compound; system; method; remark; initial-state O 1s binding-energy shift (relative to its element's mean in the defect-free film) [eV]; initial-state O 1s binding-energy shift (relative to the same atom without the defect) [eV]
InGaZnO₄ quenched into the amorphous state at 3 K ps⁻¹; "O atom (bonded to 3 In and 1 Zn; 3.26 Å from the defect) at interstitial H (charge +1; as a hydroxyl; nearest metals In at 2.3 Å, Zn at 2.4 Å, Zn at 2.4 Å, Ga at 2.7 Å and In at 2.8 Å)"; r2SCAN; "not checked against measurements; a learned potential made the glass; includes a lasting rearrangement of the glass; without the cell's charged background, about 0.2 eV higher per unit of positive charge; with the core hole its sign may differ"; -0.05; 0.10